Si on Al's site next to Si on Al's site in alpha-Al2O3 [R-3c] (charge -1, spin 1/2, about C3 symmetry) was studied in DD-PBE0 on HSE06 geometries (remark: this charge is never the stable one), where its N↑ − N↓ summed over all Al atoms equals 0.06 electrons, its N↑ − N↓ summed over all O atoms equals 0.42 electrons and its N↑ − N↓ summed over all Si atoms equals 0.52 electrons.
Within DD-PBE0 on HSE06 geometries, Al substituting for Si adjacent to Al substituting for Si in 4H-SiC (4H, Q = -1, total spin S = 1/2, both on h-site Si, approximate Cs site symmetry) is found to have a N↑ − N↓ summed over all Al atoms of 0.06 electrons, a N↑ − N↓ summed over all C atoms of 0.92 electrons and a N↑ − N↓ summed over all Si atoms of 0.02 electrons.
Al on Ga's site next to Fe on Ga's site in wurtzite GaN [P63mc] (charge 0, spin 5/2, about C1 symmetry) was studied in DD-PBE0 on HSE06 geometries, where its N↑ − N↓ summed over all Al atoms equals 0.01 electrons, its N↑ − N↓ summed over all Fe atoms equals 4.07 electrons, its N↑ − N↓ summed over all Ga atoms equals 0.11 electrons and its N↑ − N↓ summed over all N atoms equals 0.81 electrons.
Within PBEsol on HSE06 geometries, Au substituting for Al in aluminum nitride AlN (defect charge -1, electron spin 1/2, point symmetry close to C_3v) is found to have a N↑ − N↓ summed over all Al atoms of 0.04 electrons, a N↑ − N↓ summed over all Au atoms of 0.35 electrons and a N↑ − N↓ summed over all N atoms of 0.60 electrons.
Y substituting for La adjacent to Al substituting for La in A-type La₂O₃ (q = -1, S = 1/2, approximate Cs symmetry) was studied in PBEsol on HSE06 geometries, where its N↑ − N↓ summed over all Al atoms equals 0.00 electrons, its N↑ − N↓ summed over all La atoms equals 0.47 electrons, its N↑ − N↓ summed over all O atoms equals 0.42 electrons and its N↑ − N↓ summed over all Y atoms equals 0.10 electrons.
Ga substituting for In adjacent to Al substituting for In in bixbyite In₂O₃ (S = 1/2 center of charge +1 and roughly C1 symmetry, on one In site coordinated by 6 O at 2.18 Å on average and another by 6 O at 2.19 Å on average) was studied in DD-PBE0 on HSE06 geometries, where its N↑ − N↓ summed over all Al atoms equals -0.01 electrons, its N↑ − N↓ summed over all Ga atoms equals -0.01 electrons, its N↑ − N↓ summed over all In atoms equals -0.01 electrons and its N↑ − N↓ summed over all O atoms equals 1.03 electrons.
Al on Ti's site next to F on O's site in tetragonal SrTiO3 [I4/mcm] (charge +1, spin 1/2, on the O site with 4 Sr and 2 Ti at a mean 2.49 Å, about C1 symmetry) was studied in r²SCAN on HSE06 geometries (remark: some of the distortion may be the host's own), where its N↑ − N↓ summed over all Al atoms equals -0.01 electrons, its N↑ − N↓ summed over all F atoms equals 0.00 electrons, its N↑ − N↓ summed over all O atoms equals 1.06 electrons, its N↑ − N↓ summed over all Sr atoms equals -0.01 electrons and its N↑ − N↓ summed over all Ti atoms equals -0.04 electrons.
N substituting for O adjacent to Al substituting for Zr in monoclinic ZrO₂ [P2₁/c] (-1 charge state, spin-1/2, at the O site with 3 Zr neighbors at an average distance of 2.09 Å, near-C1 symmetry) was studied in PBEsol on HSE06 geometries (remark: this charge is never the stable one), where its N↑ − N↓ summed over all Al atoms equals 0.00 electrons, its N↑ − N↓ summed over all N atoms equals 0.81 electrons, its N↑ − N↓ summed over all O atoms equals 0.19 electrons and its N↑ − N↓ summed over all Zr atoms equals 0.00 electrons.
Hf substituting for Si adjacent to Al substituting for Si in α-quartz SiO₂ (q = 0, S = 1/2, approximately C1 symmetry) was studied in HSE (remark: HSE06, which gave the structure, may spread the hole too far), where its N↑ − N↓ summed over all Al atoms equals -0.01 electrons, its N↑ − N↓ summed over all Hf atoms equals 0.00 electrons, its N↑ − N↓ summed over all O atoms equals 1.02 electrons and its N↑ − N↓ summed over all Si atoms equals 0.00 electrons.
An interstitial H atom adjacent to Al substituting for Si in zircon (ZrSiO₄) (q = +1, S = 1/2, approximately C1 symmetry) was studied in PBEsol on HSE06 geometries, where its N↑ − N↓ summed over all Al atoms equals 0.00 electrons, its N↑ − N↓ summed over all H atoms equals 0.00 electrons, its N↑ − N↓ summed over all O atoms equals 1.04 electrons, its N↑ − N↓ summed over all Si atoms equals -0.01 electrons and its N↑ − N↓ summed over all Zr atoms equals -0.03 electrons.
Within DD-PBE0 on HSE06 geometries, Al substituting for B adjacent to Al substituting for B in h-BN [P6₃/mmc] (defect charge +1, spin quantum number S = 1/2, quasi-C2 symmetry, lattice fixed at experiment) is found to have a N↑ − N↓ summed over all Al atoms of 0.00 electrons, a N↑ − N↓ summed over all B atoms of 0.01 electrons and a N↑ − N↓ summed over all N atoms of 0.98 electrons.